First-principles data

tetragonal Ru$_{2}$TiCN$_{2}$ in #139 | PBEsol | softest optical mode frequency at q = 0 (negative if unstable) -173.8 cm-1
Ta2NbRu in P4/mmm, -2.25% biaxial strain in the (100) plane, other dimensions held | PBEsol | softest optical mode frequency at q = 0 (negative if unstable) 130.6 cm-1
orthorhombic Ca$_{2}$IrO$_{3}$ in #71 | HSE06 | softest optical mode frequency at q = 0 (negative if unstable) 143.1 cm-1
orthorhombic Cu$_{2}$SiSeTe$_{2}$ in #36 | r²SCAN | softest optical mode frequency at q = 0 (negative if unstable) 43.99 cm-1 | average lattice thermal conductivity at 300 K 5.420 W m-1 K-1 | Tr(κ$_{L}$)/3 at 300 K with zero isotopic mass variance 5.514 W m-1 K-1
rhombohedral Al$_{2}$NP in #160, in the unit cell of Ga$_{2}$NP | PBEsol | softest optical mode frequency at q = 0 (negative if unstable) 79.47 cm-1
orthorhombic ordered Si$_{0.5}$Ge$_{0.125}$Sn$_{0.375}$ in #25, at p = 0.5 GPa | PET-OMAD-S (machine-learned potential) | softest optical mode frequency at q = 0 (negative if unstable) 53.72 cm-1
trigonal BaScCu$_{2}$Si$_{2}$ in #164 | PBEsol | softest optical mode frequency at q = 0 (negative if unstable) 76.97 cm-1 | phonon resistivity ρ$_{ph}$ perpendicular to c at T = 300 K 24.87 μΩ·cm | 300 K lattice-scattering resistivity along c 62.91 μΩ·cm | electron-phonon mass enhancement parameter λ 0.331 | mean free path of electrons at 300 K 8.932 nm
triclinic Sn$_{3}$As$_{2}$SeS$_{5}$ in #1, biaxially strained by +1% in the (010) plane | SOGGA | softest optical mode frequency at q = 0 (negative if unstable) 33.75 cm-1
monoclinic Ca$_{2}$InSbO$_{6}$ in #12, biaxially strained by -1.6% in the (100) plane | r²SCAN | softest optical mode frequency at q = 0 (negative if unstable) 65.81 cm-1 | average high-frequency dielectric constant 3.835 | direction-averaged n(0) 1.958
CsRbPb2STe2 in Cm, +5.4% shear strain between [001] and [010] | PBEsol | softest optical mode frequency at q = 0 (negative if unstable) 17.12 cm-1
hexagonal BaHOI in #186, at p = 1.5 GPa | r2SCAN+D4 | softest optical mode frequency at q = 0 (negative if unstable) 20.21 cm-1 | average high-frequency dielectric constant 3.306 | direction-averaged n(0) 1.818 | n$_{e}$ − n$_{o}$ 0.025
NiAs-type AlAs in P63/mmc, -2.4% biaxial strain in the (0001) plane | LDA | softest optical mode frequency at q = 0 (negative if unstable) 149.6 cm-1
Sc3GeSe2 in Immm, +1.5% uniaxial strain along [100] | HSE06 | softest optical mode frequency at q = 0 (negative if unstable) 108.5 cm-1
tetragonal Zn$_{4}$O$_{3}$S in #121, at p = 12 GPa | r2SCAN+D3(BJ) | softest optical mode frequency at q = 0 (negative if unstable) 102.1 cm-1 | average high-frequency dielectric constant 4.798 | direction-averaged n(0) 2.190
Si in P21/m, at 8 GPa | PBEsol | softest optical mode frequency at q = 0 (negative if unstable) -54.91 cm-1
vacancy-ordered double perovskite Cs$_{2}$HfBr$_{6}$ | r²SCAN | softest optical mode frequency at q = 0 (negative if unstable) 31.64 cm-1 | average high-frequency dielectric constant 3.140 | direction-averaged n(0) 1.772 | n$_{e}$ − n$_{o}$ 0.000